Calculated properties

Task: estimate the rev-vdW-DF2 result for C<sub>3</sub>Se<sub>2</sub> in Cmce.
Answer: CBM effective mass 0.95 mₑ

Task: estimate the TASK result for InN in F-43m.
Answer: calculated band gap 0.32 eV
Measurements on it find a band gap of 0.61 eV (zincblende, direct).

Task: estimate the mTASK result for magnesium metaborate in I4/m (remark: doubtful).
Answer: reciprocal of the direction-averaged inverse hole effective mass 3.791 mₑ

Task: estimate the GGA-PBEsol result for AuGaTe<sub>2</sub> in I-42d.
Answer: ΔE<sub>f</sub> -0.16 eV atom⁻¹

Q: What does GW (G0W0 from HSE06) give for cinnabar-type mercury(II) selenide (under +2.4% shear between [11-20] and [1-100])?
A: The energy at which optical absorption first reaches 10 per micrometre is 2.905 eV, the R at 589 nm is 29.98 %, the refractive index n (λ = 589 nm) is 3.414, the extinction coefficient κ (λ = 589 nm) is 0.139, the refractive index n (λ = 193 nm) is 1.471 and the extinction coefficient κ (λ = 193 nm) is 2.135.
As measured, unstrained HgSe (F-43m) has a refractive index of 3.46 (at 589 nm).

Q: What does LDA give for defect chalcopyrite mercury selenogallate?
A: The calculated E<sub>g</sub> (direct) is 0.855 eV.
Measurements on HgGa2Se4 (I-4) find a smallest direct gap of 1.95 eV (thiogallate, 300 K, optical).

Q: What does SCAN give for Ca<sub>2</sub>InGaN<sub>2</sub> in P4mm?
A: The volume per atom is 17.0 Å³/atom.

Q: What does HSE06 give for Au<sub>6</sub>In<sub>5</sub>Bi in R32 (ε_[1-100] = +4.5%, uniaxial)?
A: The near-Fermi-level density of states (DOS, window half-width ≈ 0.4 eV) is 0.319 states/eV per atom and the stress along the uniaxial loading direction (positive for tension) is 2.022 GPa.

Task: estimate the AM05 result for Zr<sub>4</sub>TaC<sub>5</sub> in I4/m (remark: doubtful: it includes the strain energy of another functional's geometry).
Answer: ΔE<sub>f</sub> -0.87 eV atom⁻¹

Task: estimate the HSE06+D3(BJ) result for elemental sulfur in P4<sub>2</sub>/mnm.
Answer: calculated band gap 0.00 eV
As measured, S (Fddd) has a band gap of 2.6 eV (300 K).

Task: estimate the PET-MAD-S 1.6 (machine-learned potential) result for Au<sub>2</sub>Al<sub>2</sub>C<sub>3</sub> in R3m.
Answer: ΔE<sub>f</sub> 0.78 eV atom⁻¹

Task: estimate the PET-OMat-S (machine-learned potential) result for Ba<sub>6</sub>NiAu in P-31c (at the lattice parameters of Ba<sub>6</sub>NiCu).
Answer: elastic stiffness constant C<sub>44</sub> 7.21 GPa, ν (Hill average) 0.271, polycrystalline P-wave velocity 2.263 km s⁻¹, transverse elastic wave velocity in the polycrystal 1.269 km s⁻¹ and Debye temperature from elastic constants 114.2 K

Q: What does r²SCAN give for Ni<sub>7</sub>Pd<sub>2</sub> in P-62m?
A: The net magnetization is 0.67 μB/atom.

Q: What does BEEF-vdW give for TaWIr<sub>6</sub> in P-6m2 (-1% (0001) biaxial strain)?
A: The volume per atom is 14.8 Å³/atom.

Task: estimate the BEEF-vdW result for TaNbMn in Imma (spin-restricted) (remark: doubtful: it includes the strain energy of another functional's geometry).
Answer: energy relative to the FM-initialized state 24.04 meV per Mn atom

Task: estimate the PET-OMat-S (machine-learned potential) result for Mg<sub>2</sub>GdAu in I4/mmm.
Answer: ΔE<sub>f</sub> -0.32 eV atom⁻¹